Calculations on an O atom (neighbours Ga at 1.93 Å (which has 5 O), In at 2.13 Å (6 O), In at 2.16 Å (6 O), Zn at 2.31 Å (5 O)) in amorphous In-Ga-Zn oxide (In:Ga:Zn = 3:1:2) (defect-free, quenched sample 1, 1 eV broadening, energy scale calibrated to ZnO's measured peak) with r²SCAN with a full core hole (remark: not checked against measurements; a learned potential made the glass) yield a peak cross-section of the O K-edge absorption (1st of 3 peaks) of 0.98 Mb, a peak cross-section of the O K-edge absorption (2nd of 3 peaks) of 0.87 Mb and a peak cross-section of the O K-edge absorption (3rd of 3 peaks) of 0.87 Mb.
With r²SCAN with a full core hole, we obtain for an O atom (neighbours In at 2.16 Å (which has 5 O), In at 2.27 Å (5 O), In at 2.29 Å (6 O), In at 2.38 Å (6 O); 2.02 Å from the defect) at an O vacancy (charge +2; the missing O was bonded to 3 In and 1 Ga; nearest metals In at 2.0 Å, In at 2.4 Å, In at 2.7 Å, Ga at 2.9 Å and In at 3.2 Å) in amorphous In-Ga-Zn oxide (In:Ga:Zn = 4:2:3) (1 eV broadening, energy scale calibrated to ZnO's measured peak) (remark: not checked against measurements; a learned potential made the glass) a peak cross-section of the O K-edge absorption (1st of 2 peaks) of 1.09 Mb and a peak cross-section of the O K-edge absorption (2nd of 2 peaks) of 0.65 Mb.
With r²SCAN with a full core hole, we obtain for an O atom (neighbours Zn at 1.95 Å (which has 4 O), Zn at 2.07 Å (4 O), Zn at 2.08 Å (4 O), In at 2.11 Å (5 O); 2.44 Å from the defect) at an O vacancy (charge 0; the missing O was bonded to 3 In and 1 Zn; nearest metals In at 2.0 Å, In at 2.0 Å, In at 2.7 Å, Zn at 2.7 Å and Zn at 2.9 Å) in indium zinc oxide (amorphous, 1 In per 3 Zn) (spectrum broadened by 1 eV, photon energies calibrated using the experimental ZnO peak) (remark: not checked against measurements; a learned potential made the glass; it may ionize in a larger cell) a peak cross-section of the O K-edge absorption (1st of 2 peaks) of 1.34 Mb and a peak cross-section of the O K-edge absorption (2nd of 2 peaks) of 0.41 Mb.
Calculations on an O atom (of a hydroxyl; neighbours In at 2.15 Å (which has 5 O), In at 2.18 Å (6 O), In at 2.43 Å (7 O); H at 0.978 Å; 0.98 Å from the defect) at interstitial H (charge +1; as a hydroxyl; nearest metals In at 2.6 Å, In at 2.7 Å, In at 2.8 Å, Ga at 2.8 Å and Zn at 2.9 Å) in a-InGaZnO4 obtained at a quenching rate of 270 K ps⁻¹ (spectrum broadened by 1 eV, photon energies calibrated using the experimental ZnO peak) with LAK with a full core hole on r²SCAN geometries (remark: not checked against measurements; a learned potential made the glass; includes a lasting rearrangement of the glass) yield a peak cross-section of the O K-edge absorption (1st of 2 peaks) of 1.28 Mb and a peak cross-section of the O K-edge absorption (2nd of 2 peaks) of 0.86 Mb.
Calculations on an O atom (of a hydroxyl; neighbours In at 2.14 Å (which has 5 O), In at 2.25 Å (6 O); H at 0.989 Å; 0.99 Å from the defect) at interstitial H (charge +1; as a hydroxyl; nearest metals In at 2.7 Å, In at 2.7 Å, In at 2.8 Å, In at 3.1 Å and In at 3.3 Å) in amorphous-phase In2O3 (spectrum broadened by 1 eV, photon energies calibrated using the experimental ZnO peak) with LAK with a full core hole on r²SCAN geometries (remark: not checked against measurements; a learned potential made the glass; includes a lasting rearrangement of the glass) yield a peak cross-section of the O K-edge absorption (1st of 2 peaks) of 0.77 Mb and a peak cross-section of the O K-edge absorption (2nd of 2 peaks) of 1.47 Mb.
Calculations on an O atom (neighbours Zn at 1.90 Å (which has 4 O), In at 2.09 Å (6 O), In at 2.15 Å (7 O)) in amorphous In-Ga-Zn-O (In:Ga:Zn = 2:1:1) (defect-free quenched configuration #2, spectral broadening 1 eV, measured ZnO peak used as the energy calibration standard) with r²SCAN with a full core hole (remark: not checked against measurements; a learned potential made the glass) yield a peak cross-section of the O K-edge absorption (1st of 4 peaks) of 0.83 Mb, a peak cross-section of the O K-edge absorption (2nd of 4 peaks) of 0.85 Mb, a peak cross-section of the O K-edge absorption (3rd of 4 peaks) of 0.37 Mb and a peak cross-section of the O K-edge absorption (4th of 4 peaks) of 0.35 Mb.
Calculations on an O atom (of a hydroxyl; neighbours Ga at 1.88 Å (which has 4 O), Ga at 2.08 Å (5 O); H at 0.977 Å; 0.98 Å from the defect) at interstitial H (charge +1; as a hydroxyl; nearest metals Ga at 2.4 Å, Ga at 2.5 Å, Ga at 2.5 Å, Ga at 2.7 Å and Ga at 2.8 Å) in amorphous-phase Ga2O3 (spectrum broadened by 1 eV, photon energies calibrated using the experimental ZnO peak) with LAK with a full core hole on r²SCAN geometries (remark: not checked against measurements; a learned potential made the glass) yield a peak cross-section of the O K-edge absorption (the only peak) of 1.27 Mb.
With r²SCAN with half a core hole, we obtain for an O atom (neighbours Zn at 1.93 Å (which has 4 O), Zn at 1.96 Å (4 O), Zn at 2.03 Å (5 O), In at 2.21 Å (5 O)) in amorphous In-Ga-Zn-O (In:Ga:Zn = 1:3:6) (defect-free quenched configuration #3, spectral broadening 1 eV, measured ZnO peak used as the energy calibration standard) (remark: not checked against measurements; a learned potential made the glass) a peak cross-section of the O K-edge absorption (1st of 3 peaks) of 0.96 Mb, a peak cross-section of the O K-edge absorption (2nd of 3 peaks) of 0.95 Mb and a peak cross-section of the O K-edge absorption (3rd of 3 peaks) of 0.76 Mb.
With r²SCAN with half a core hole, we obtain for an O atom (neighbours Ga at 1.89 Å (which has 4 O), Zn at 1.97 Å (4 O), Zn at 2.01 Å (4 O), Zn at 2.04 Å (4 O); 2.21 Å from the defect) at an O vacancy (charge +2; the missing O was bonded to 2 Ga and 1 Zn; nearest metals Ga at 1.7 Å, Zn at 1.9 Å, Ga at 1.9 Å, Zn at 3.3 Å and In at 3.3 Å) in amorphous In-Ga-Zn-O (In:Ga:Zn = 1:1:2) (spectrum broadened by 1 eV, photon energies calibrated using the experimental ZnO peak) (remark: not checked against measurements; a learned potential made the glass; the structure isn't a minimum in HSE06; includes a lasting rearrangement of the glass) a peak cross-section of the O K-edge absorption (1st of 3 peaks) of 1.45 Mb, a peak cross-section of the O K-edge absorption (2nd of 3 peaks) of 1.28 Mb and a peak cross-section of the O K-edge absorption (3rd of 3 peaks) of 0.46 Mb.
With r²SCAN with half a core hole, we obtain for an O atom (neighbours Ga at 1.83 Å (which has 4 O), In at 2.24 Å (6 O), In at 2.24 Å (6 O)) in amorphous In-Ga-Zn-O (In:Ga:Zn = 2:2:1) (defect-free quenched configuration #2, spectral broadening 1 eV, measured ZnO peak used as the energy calibration standard) (remark: not checked against measurements; a learned potential made the glass) a peak cross-section of the O K-edge absorption (1st of 4 peaks) of 1.18 Mb, a peak cross-section of the O K-edge absorption (2nd of 4 peaks) of 1.16 Mb, a peak cross-section of the O K-edge absorption (3rd of 4 peaks) of 0.97 Mb and a peak cross-section of the O K-edge absorption (4th of 4 peaks) of 0.39 Mb.
With LAK with a full core hole on r²SCAN geometries, we obtain for an O atom (neighbours Ga at 1.81 Å (which has 4 O), In at 2.10 Å (5 O), In at 2.19 Å (6 O); 2.87 Å from the defect) at an O vacancy (charge +2; the missing O was bonded to 1 In, 1 Ga and 1 Zn; nearest metals Zn at 2.1 Å, Ga at 2.7 Å, In at 2.9 Å, Zn at 3.4 Å and Ga at 3.5 Å) in amorphous In-Ga-Zn-O (In:Ga:Zn = 1:2:1) (spectrum broadened by 1 eV, photon energies calibrated using the experimental ZnO peak) (remark: not checked against measurements; a learned potential made the glass; includes a lasting rearrangement of the glass) a peak cross-section of the O K-edge absorption (1st of 3 peaks) of 0.94 Mb, a peak cross-section of the O K-edge absorption (2nd of 3 peaks) of 0.88 Mb and a peak cross-section of the O K-edge absorption (3rd of 3 peaks) of 0.32 Mb.
Calculations on an O atom (neighbours In at 2.08 Å (which has 5 O), In at 2.11 Å (5 O), In at 2.11 Å (6 O)) in amorphous In-Ga-Zn-O (In:Ga:Zn = 2:1:2) (defect-free quenched configuration #2, spectral broadening 1 eV, measured ZnO peak used as the energy calibration standard) with r²SCAN with half a core hole (remark: not checked against measurements; a learned potential made the glass) yield a peak cross-section of the O K-edge absorption (1st of 3 peaks) of 1.11 Mb, a peak cross-section of the O K-edge absorption (2nd of 3 peaks) of 0.74 Mb and a peak cross-section of the O K-edge absorption (3rd of 3 peaks) of 0.93 Mb.